Simulation summary

amorphous Ga-Zn-O with Ga:Zn = 5:1, O atom (bonded to 3 Ga; 3.67 Å from the defect) at an O vacancy holding one H (charge +1; as H on metal; the missing O was bonded to 3 Ga; nearest metals Ga at 2.0 Å, Ga at 2.4 Å, Ga at 2.5 Å, Ga at 3.1 Å and Zn at 3.5 Å); LAK on r2SCAN geometries (remark: such values missed their lab check; a learned potential made the glass); ¹⁷O quadrupole coupling constant (C_Q) 4.75 MHz